compound, symmetry, system, functional, remark, result, experimental value
Ir₂TaSc, No. 65, -, MACE-MPA-0 (machine-learned potential), without LO-TO splitting, highest-frequency Γ mode without LO–TO splitting 213 cm^-1, -
1T-VSe₂, -, -2% uniaxial strain along [0001], DFT-LDA, doubtful, mean atomic volume 17.9 Å³ per atom, -
BiSbAlS₄I, No. 8, -, HSE06+D3(BJ), doubtful, electron effective mass m* 0.39 m_0, -
Al₂GaP₃, No. 119, -1% biaxial strain in the (001) plane, HSE, -, calculated E_g 2.20 eV, -
CuNiSb₂, No. 164, -1% biaxial strain in the (11-20) plane, GGA-PBEsol, without LO-TO splitting, highest-frequency Γ mode without LO–TO splitting 253 cm^-1, -
NbNiGe, P63mc, on the lattice of ZrNiGe, GGA-PBEsol, -, electronic DOS in a window of about ±0.2 eV centered on the Fermi energy 0.765 states/eV per atom; orientationally averaged unscreened plasma frequency 2.226 eV; ab-plane unscreened plasma frequency 1.226 eV; free-carrier plasma energy in the c direction 3.443 eV; orientationally averaged ρλ figure of merit 22.32 10⁻¹⁶ Ω m²; basal-plane ρλ 71.12 10⁻¹⁶ Ω m², -
zinc-blende CdTe, -, -, GLLB-SC, -, calculated E_g 1.33 eV, "band gap = 1.5 eV (sphalerite, at Γ)"
AlLi₈, No. 139, on the lattice of Ag8Al, HSE03, -, calculated E_g 0.00 eV, -
AlCuPdIr, No. 216, +0.5% uniaxial strain along [110], GAM, -, electronic DOS in a window of about ±0.2 eV centered on the Fermi energy 0.382 states/eV per atom; mean carrier speed at the Fermi energy 5.305 10⁵ m/s; E(ε) − E(0) 0.224 meV atom⁻¹; tension-positive uniaxial stress 1.188 GPa, -
InSrO₆I, No. 149, -, B3LYP, -, mean atomic volume 15.2 Å³ per atom, -
Zn₆Pd₃TiZr₂, No. 44, -, r²SCAN+D3(BJ), -, "electronic DOS in a window of about ±0.4 eV centered on the Fermi energy 0.417 states/eV per atom; energy of mixing ΔE_mix (reference states: TiPdZn₂ and ZrPdZn₂, both in space group F4̄3m) -0.346 meV atom⁻¹", -
HgZnS₂, No. 31, -0.75% biaxial strain in the (001) plane, HSE, -, lowest zone-centre optic mode frequency (negative when imaginary) 19.26 cm^-1, -
SrZrF6, Fm-3m, -, SG4, doubtful, electron effective mass m* 3.37 m_0, -
PdLiCsF₆, No. 149, -, r²SCAN+D3(BJ)-ATM, -, mean atomic volume 17.2 Å³ per atom, -
Al3NP2, C222, -, GGA-PBEsol, without LO-TO splitting, highest-frequency Γ mode without LO–TO splitting 578 cm^-1, -
AlScO₃, No. 11, "+3% biaxial strain in the (100) plane, other dimensions held", GGA-PBEsol, -, lowest zone-centre optic mode frequency (negative when imaginary) 123.8 cm^-1; mean high-frequency relative permittivity 3.583; orientationally averaged refractive index in the long-wavelength limit 1.893, -